Task: estimate the DFT-r2SCAN result for SrCa6La (C2/m).
Answer: magnetization M 0.0 μ_B/atom

Task: estimate the r²SCAN+U result for Ca$_2$InMoO$_6$ (C2/m, #12).
Answer: magnetization M 0.0 μ_B/atom